Computed values

Crystal; Space group; System; Functional; Remark; Result; observed
Au5 Ni1 (1 0 0); C2/m; 4.4 Å thin film; EAM (force field); doubtful: the cell's symmetry or starting geometry may have kept it from a lower structure; surface energy γ 1.2 J m⁻²; -
Hg2 In1 Rb1 Te4; I222; -; PBEsol; -; "speed of sound (shear waves, polycrystal) 1.109 km/s; Θ_D (elastic) 110.3 K"; -
Mo1 V1 (1 1 0); Fd-3m; 4.3 Å thin film; r2SCAN+D3(BJ)-ATM; -; N(E) within ~0.2 eV of E_F 1.440 states/eV per atom; -
Ge2 Hf1 Ta2; P4/mbm; gallium incorporated on the germanium sublattice, 1/12 substitution; PBEsol; -; N(E) within ~0.4 eV of E_F 0.304 states/eV per atom; -
Nb1 O4 Ti1; I41md; -; PBEsol; -; "N(E) within ~0.4 eV of E_F 0.562 states/eV per atom; arithmetic mean of the Voigt and Reuss shear moduli 93.81 GPa; Young's modulus (Voigt–Reuss–Hill average) 247.8 GPa; stiffness matrix element C11 460.8 GPa; stiffness matrix element C12 32.84 GPa; stiffness matrix element C13 168.9 GPa"; -
Ge1 Si2 (0 1 0); P21/m; H-capped slab of thickness 7.8 Å; r2SCAN; -; ionisation energy 4.8 eV; -
Pd2 Sc1 Y1 (1 1 0); P4/mmm; 7.1 Å thin film; LDA; doubtful: it includes the strain energy of another functional's geometry; surface energy γ 1.3 J m⁻²; -
Mg1 Pt8; I4/mmm; -; PBEsol; -; bulk modulus B_0 254 GPa; -
Fe2 Ir2 Pt3 Rh2; Cm; -; MACE-MPA-0 (machine-learned potential); not the ground state; excess enthalpy over a mechanical mixture of C2/m Fe2Ir4Pt3 and C2/m Fe2Rh4Pt3 -6.037 meV per atom; -
TiW3; Immm; (010) surface, 8.9 Å film; HSEsol; -; calculated electronic band gap 0.0 eV; -
Al1 O3 Sb1; R3m; -; r2SCAN; -; calculated electronic band gap 3.6 eV; -
Ni1 Ru2 Sc3; P4/mmm; neutral interstitial hydrogen atom, supercell of 24 atoms; r2SCAN+SOC; -; N(E) within ~0.4 eV of E_F 0.432 states/eV per atom; -
Ti2IrAl3; P63/mmc; Ag substituting for Ir, 1 in 6; r2SCAN; doubtful; total magnetization of the cell 14.92 μB; -
Nb5 Rh1 Ta4 (1 0 1); P4/mmm; 9.6 Å thin film; HSE06; -; calculated electronic band gap 0.0 eV; -
ferric titanate; C2/c; -; LDA+U; -; "calculated largest energy gap near the Fermi level 1.842 eV; calculated energy separation between the highest filled and lowest empty states 1.842 eV"; Fe2TiO5 (Cmcm): band gap = 2.18 eV
manganese aluminum; Pm-3m; cobalt incorporated on the aluminum sublattice, 1/16 substitution; PBEsol; -; "N(E) within ~0.4 eV of E_F 0.962 states/eV per atom; spin polarization ratio near the Fermi energy -67.02 %; total magnetization of the cell 32.65 μB; highest spin moment of any atom 2.090 μB"; -
ZnGa2SnN4; I-4; neutral Zn-on-Sn antisite, 40-atom cell; LDA; -; calculated energy separation between the highest filled and lowest empty states 0.000 eV; -
K2Mg3SiP4; C2; Cu substituting for Mg (site 1 of 3), 1 in 9; LDA; -; "calculated largest energy gap near the Fermi level 0.922 eV; calculated energy separation between the highest filled and lowest empty states 0.000 eV"; -
ZrRhAs; P-62m; -; PET-OMat-S (machine-learned potential); without LO-TO splitting; top zone-centre optical mode 250 cm⁻¹; -
Cr1 Cs1 F6 Mn1; P312; -; TASK; -; highest spin moment of any atom 4.695 μB; -
I1 Si2 Te2; P-1; phosphorus incorporated on the silicon sublattice (next to 1 Si and 3 Te), 1/12 substitution; rVV10; -; "total magnetization of the cell 1 μB; highest spin moment of any atom 0.191 μB"; -
ordered Na0.8Li0.2I; R-3m; neutral vacancy on the iodine sublattice (site 1 of 3), 30-atom supercell, elemental reference states; MACE-MPA-0 (machine-learned potential); -; ΔE_f 2.8 eV; -
Mg2 Rh1 Zr1; F-43m; -; LDA (VWN); -; N(E) within ~0.4 eV of E_F 0.872 states/eV per atom; -
Ag3 Au1 La3 (1 0 0); Imm2; 9.3 Å thin film; HSE06; -; calculated electronic band gap 0.0 eV; -